Relaxed structures from a DFT study of Hf on Al's site next to Hf on Al's site in Al2O3 (R-3c)

They can include metastable forms, forms that only their symmetry keeps from distorting, and reference structures, such as a clean host or a free molecule. Many lattices were held, and may come from another functional. Learned potentials proposed many of the starting structures, and made any amorphous part.

A supercell with the defect (74 Al, 2 Hf and 114 O atoms, net moment 2 μB), relaxed in HSE06:
190
Lattice="4.7596 10.9917 -4.3321 7.1393 -9.6178 -4.3321 -11.8989 -1.374 -4.3321" pbc="T T T"
Al 0.008 -0.018 -11.127
Al 0.027 -2.783 -10.632
Al -2.365 1.372 -10.595
Al 2.39 1.377 -10.602
O -0.676 -1.294 -9.868
O -3.116 -5.388 -9.751
O -0.916 -4.148 -9.787
O -3.1 -2.877 -9.792
O 1.666 -2.868 -9.763
O 4.043 -1.266 -9.752
O -3.304 -0.009 -9.768
O 1.5 -0.017 -9.774
O -0.685 1.273 -9.797
O 1.662 2.857 -9.752
O -0.918 4.133 -9.777
O 6.209 0.005 -9.732
O 4.026 1.262 -9.744
O -3.104 2.842 -9.726
O -3.115 5.374 -9.745
Al -2.313 -1.41 -9.044
Al -4.765 -5.498 -8.906
Al -0.007 -5.491 -8.904
Al 2.414 -1.4 -8.913
Al 7.138 -1.376 -8.908
Al -4.789 2.743 -8.906
Al 4.749 2.747 -8.895
Al 0.019 2.767 -8.929
Al -2.395 6.867 -8.908
Al -4.813 -0.04 -8.468
Al 0.116 -0.007 -8.52
Al -4.758 -8.242 -8.421
Al -2.381 -4.152 -8.448
Al 2.387 -4.127 -8.425
Al 4.764 0.002 -8.419
Al 9.522 -0.006 -8.431
Al -2.375 4.144 -8.441
Al 2.395 4.124 -8.421
Al -4.749 8.245 -8.434
O -1.51 -0.217 -7.859
O -1.579 -2.714 -7.676
O -3.93 -1.454 -7.688
O -3.83 -9.623 -7.597
O -6.411 -8.356 -7.582
O -1.663 -8.352 -7.577
O -4.03 -6.762 -7.582
O 0.714 -6.75 -7.566
O -6.221 -5.498 -7.593
O -1.462 -5.505 -7.582
O 0.742 -4.25 -7.588
O -4.034 -4.247 -7.587
O 5.495 -4.23 -7.578
O -6.44 -2.646 -7.586
O 3.128 -2.642 -7.593
O 7.865 -2.637 -7.59
O 0.965 -1.39 -7.61
O 5.683 -1.378 -7.586
O 10.448 -1.39 -7.614
O -6.441 -0.122 -7.587
O 3.122 -0.115 -7.581
O 7.869 -0.113 -7.587
O -4.218 1.475 -7.61
O 0.747 1.48 -7.588
O 5.483 1.488 -7.586
O 10.248 1.485 -7.597
O 3.306 2.747 -7.58
O 8.064 2.75 -7.577
O -6.262 2.778 -7.565
O -1.348 2.855 -7.64
O -4.025 3.994 -7.573
O 0.777 4.032 -7.569
O 5.48 4.017 -7.57
O -6.396 5.605 -7.598
O -1.65 5.617 -7.583
O 3.115 5.617 -7.584
O -3.834 6.866 -7.589
O 0.918 6.859 -7.552
O -6.391 8.123 -7.625
O -1.662 8.134 -7.577
O -4.026 9.73 -7.586
O 3.296 -5.47 -7.542
Al 0.054 -2.773 -6.766
Al 9.521 -2.75 -6.761
Al 7.134 1.377 -6.757
Al -7.133 -6.871 -6.743
Al -2.387 -6.869 -6.735
Al 2.353 -6.835 -6.697
Al -4.816 -2.791 -6.744
Al 4.765 -2.75 -6.74
Hf -2.376 1.286 -6.738
Al -7.149 1.376 -6.735
Al 2.393 1.367 -6.735
Al -4.745 5.494 -6.743
Al 0 5.497 -6.733
Al 4.759 5.501 -6.737
Al -2.39 9.615 -6.727
Al -4.76 -5.497 -6.264
Al -0.015 -5.494 -6.254
Al -7.153 -1.367 -6.262
Al 2.389 -1.376 -6.262
Al 7.132 -1.377 -6.27
Hf -2.384 -1.286 -6.259
Al -9.525 2.75 -6.256
Al 0.056 2.791 -6.252
Al 4.754 2.753 -6.26
Al -2.372 6.869 -6.262
Al 2.374 6.871 -6.253
Al 7.139 6.865 -6.26
Al 2.371 -9.6 -6.202
Al 4.757 -5.494 -6.236
Al -4.813 2.773 -6.231
O 4.031 -9.729 -5.399
O 1.632 -8.123 -5.372
O 6.41 -8.131 -5.41
O -0.926 -6.866 -5.408
O 3.831 -6.854 -5.383
O -3.11 -5.618 -5.414
O 1.636 -5.605 -5.399
O 6.413 -5.607 -5.407
O -5.537 -4.032 -5.428
O -0.734 -3.995 -5.424
O 4.041 -4.01 -5.406
O -3.411 -2.855 -5.357
O 1.502 -2.778 -5.432
O -8.066 -2.747 -5.416
O 6.22 -2.746 -5.418
O -10.243 -1.487 -5.411
O -5.507 -1.48 -5.409
O -0.542 -1.474 -5.387
O 4.031 -1.493 -5.421
O -7.881 0.115 -5.415
O 1.682 0.122 -5.41
O 6.38 0.109 -5.448
O -10.443 1.378 -5.411
O -5.725 1.39 -5.387
O 3.844 1.378 -5.415
O -7.887 2.643 -5.404
O 1.681 2.646 -5.411
O 6.395 2.633 -5.44
O -0.725 4.247 -5.41
O 4.028 4.24 -5.417
O -5.502 4.25 -5.409
O -3.298 5.504 -5.415
O 1.462 5.498 -5.404
O 6.214 5.496 -5.415
O -0.729 6.761 -5.415
O 4.032 6.762 -5.427
O 6.419 8.348 -5.426
O 1.652 8.356 -5.415
O 3.835 9.616 -5.421
O -0.829 1.454 -5.308
O -3.181 2.713 -5.321
O -3.25 0.217 -5.138
Al 4.757 -8.238 -4.566
Al -2.384 -4.144 -4.556
Al 2.392 -4.131 -4.57
Al -9.524 -0.002 -4.578
Al 4.74 -0.011 -4.579
Al 2.387 4.13 -4.567
Al 4.768 8.247 -4.595
Al -4.875 0.006 -4.477
Al 0.054 0.039 -4.529
Al -2.378 4.152 -4.549
Al 2.371 -6.873 -4.07
Al -4.779 -2.767 -4.068
Al 4.752 -2.756 -4.097
Al 0.03 -2.743 -4.091
Al -7.173 1.4 -4.084
Al 2.399 1.385 -4.086
Al 0.006 5.497 -4.091
Al 4.747 5.504 -4.095
Al -2.446 1.41 -3.953
O -1.655 -2.842 -3.271
O 3.098 5.384 -3.259
O 3.107 -5.388 -3.238
O 0.925 -4.122 -3.25
O 3.111 -2.866 -3.247
O -4.074 -1.273 -3.199
O 0.744 -1.259 -3.225
O -6.259 0.016 -3.223
O -1.455 0.009 -3.229
O 3.296 -0.004 -3.25
O 0.759 1.265 -3.217
O -1.659 2.878 -3.205
O 3.109 2.866 -3.243
O 0.92 4.12 -3.246
O -4.083 1.294 -3.129
Al -2.394 -1.372 -2.402
Al 2.385 -1.379 -2.404
Al 0.007 2.751 -2.395
Al 0.006 -0.004 -1.908

A supercell with the defect (74 Al, 2 Hf and 114 O atoms), relaxed in HSE06:
190
Lattice="4.7596 10.9917 -4.3321 7.1393 -9.6178 -4.3321 -11.8989 -1.374 -4.3321" pbc="T T T"
Al 0.029 0.001 -11.089
Al 0.036 -2.775 -10.614
Al -2.374 1.419 -10.614
Al 2.405 1.382 -10.59
O -0.916 -4.154 -9.775
O -3.191 -3.038 -9.775
O 1.674 -2.873 -9.756
O -0.533 -1.245 -9.775
O -3.415 0.16 -9.775
O -0.704 1.284 -9.775
O -3.108 2.886 -9.756
O -0.925 4.129 -9.755
O -3.12 5.389 -9.752
O -3.113 -5.455 -9.738
O 4.041 -1.26 -9.749
O 1.521 0.031 -9.738
O 6.227 -0.001 -9.747
O 4.047 1.264 -9.747
O 1.657 2.857 -9.746
Al -4.778 -5.508 -8.91
Al 0.019 -5.509 -8.909
Hf -2.38 -1.374 -8.875
Al 2.399 -1.384 -8.91
Al 7.142 -1.382 -8.914
Al 4.767 2.746 -8.9
Al -4.761 2.769 -8.91
Al 0.002 2.771 -8.909
Al -2.405 6.869 -8.903
Al -4.76 -8.249 -8.425
Al -2.379 -4.245 -8.439
Al 2.402 -4.133 -8.436
Al 4.765 0.002 -8.425
Al 9.519 0 -8.414
Al -4.866 0.061 -8.439
Al 0.107 0.062 -8.439
Al -2.381 4.146 -8.436
Al 2.384 4.11 -8.418
Al -4.754 8.249 -8.43
O -3.829 -9.619 -7.588
O -1.653 -8.363 -7.575
O -6.415 -8.348 -7.59
O -4.038 -6.773 -7.574
O 0.735 -6.772 -7.579
O -1.444 -5.556 -7.578
O -6.227 -5.502 -7.595
O 3.311 -5.496 -7.581
O -4.047 -4.257 -7.582
O 0.771 -4.279 -7.584
O 5.491 -4.236 -7.586
O -1.52 -2.867 -7.582
O -6.471 -2.65 -7.584
O 7.858 -2.65 -7.61
O 3.12 -2.641 -7.596
O -4.102 -1.372 -7.582
O 0.951 -1.376 -7.582
O 5.677 -1.381 -7.59
O 10.442 -1.373 -7.566
O -6.469 -0.093 -7.578
O 3.125 -0.111 -7.573
O 7.869 -0.113 -7.566
O -1.517 0.117 -7.582
O -4.043 1.512 -7.582
O 0.774 1.527 -7.578
O 5.485 1.494 -7.588
O 10.247 1.485 -7.566
O -6.226 2.761 -7.574
O -1.439 2.808 -7.584
O 3.31 2.75 -7.575
O 8.055 2.763 -7.61
O -4.032 4.022 -7.595
O 0.738 4.023 -7.58
O 5.484 4.018 -7.582
O -6.402 5.608 -7.59
O -1.655 5.615 -7.582
O 3.106 5.601 -7.574
O -3.837 6.873 -7.586
O 0.916 6.857 -7.553
O -6.394 8.13 -7.61
O -1.657 8.13 -7.574
O -4.022 9.729 -7.582
Al 9.506 -2.773 -6.757
Al 7.124 1.398 -6.757
Al -7.145 -6.857 -6.746
Al -2.388 -6.891 -6.727
Al 2.381 -6.864 -6.734
Al -4.869 -2.804 -6.725
Al 0.103 -2.815 -6.725
Al 4.752 -2.759 -6.746
Al -7.153 1.392 -6.727
Al 2.403 1.377 -6.727
Al -2.373 1.496 -6.725
Al -4.746 5.495 -6.746
Al -0.006 5.494 -6.734
Al 4.758 5.499 -6.736
Al -2.376 9.617 -6.736
Al -4.759 -5.506 -6.259
Al -0.002 -5.524 -6.252
Al 4.761 -5.502 -6.261
Al -7.163 -1.358 -6.252
Hf -2.38 -1.374 -6.289
Al 2.389 -1.369 -6.259
Al 7.098 -1.392 -6.281
Al -9.525 2.722 -6.258
Al -4.769 2.753 -6.259
Al 0.026 2.761 -6.252
Al 4.74 2.766 -6.258
Al -2.375 6.874 -6.261
Al 7.134 6.872 -6.261
Al 2.383 -9.61 -6.248
Al 2.372 6.869 -6.248
O 4.033 -9.733 -5.415
O 1.649 -8.132 -5.41
O 6.405 -8.141 -5.415
O -0.921 -6.883 -5.405
O 3.839 -6.866 -5.419
O -3.107 -5.631 -5.412
O 1.652 -5.62 -5.412
O 6.407 -5.618 -5.417
O -5.551 -4.042 -5.426
O -0.706 -4.035 -5.389
O 4.032 -4.023 -5.42
O -3.416 -2.906 -5.388
O 1.516 -2.787 -5.427
O 6.194 -2.761 -5.424
O -8.073 -2.742 -5.412
O -10.247 -1.484 -5.41
O -5.521 -1.493 -5.389
O -0.534 -1.505 -5.388
O 4.026 -1.492 -5.423
O -7.881 0.117 -5.405
O 1.671 0.125 -5.412
O 6.379 0.123 -5.443
O -3.189 0.29 -5.388
O -10.448 1.358 -5.415
O -5.703 1.385 -5.411
O -0.912 1.406 -5.389
O 3.837 1.381 -5.413
O -7.873 2.632 -5.414
O 1.663 2.644 -5.406
O -3.105 2.706 -5.426
O 6.351 2.676 -5.405
O -5.48 4.232 -5.423
O -0.718 4.24 -5.413
O 4.02 4.247 -5.415
O -3.292 5.503 -5.42
O 1.459 5.494 -5.41
O 6.21 5.503 -5.417
O -0.733 6.757 -5.419
O 4.026 6.767 -5.415
O 1.653 8.359 -5.415
O 6.414 8.352 -5.419
O 3.834 9.618 -5.415
Al 4.751 -8.242 -4.582
Al 2.394 -4.143 -4.571
Al -9.524 -0.006 -4.568
Al 4.739 -0.01 -4.577
Al -2.368 4.144 -4.571
Al 2.378 4.129 -4.568
Al 4.765 8.25 -4.582
Al -2.376 -4.166 -4.549
Al -4.8 0.019 -4.549
Al 0.036 0.025 -4.549
Al 2.373 -6.868 -4.098
Al -4.775 -2.771 -4.074
Al 0.028 -2.751 -4.074
Al 4.739 -2.761 -4.104
Al -7.152 1.376 -4.086
Al -2.391 1.399 -4.074
Al 2.388 1.384 -4.086
Al 0.002 5.489 -4.098
Al 4.755 5.499 -4.093
O 3.105 -5.385 -3.254
O -1.652 -2.86 -3.264
O -4.03 -1.261 -3.263
O -1.457 -0.001 -3.264
O 3.103 5.377 -3.257
O 0.927 -4.126 -3.242
O 3.104 -2.867 -3.249
O 0.744 -1.262 -3.221
O -6.221 0.005 -3.242
O 3.287 0.002 -3.247
O -4.038 1.275 -3.221
O 0.736 1.264 -3.242
O -1.65 2.866 -3.242
O 3.103 2.865 -3.242
O 0.918 4.115 -3.249
Al -2.38 -1.374 -2.417
Al 2.385 -1.378 -2.402
Al -0.002 2.745 -2.404
Al 0.005 -0.006 -1.916
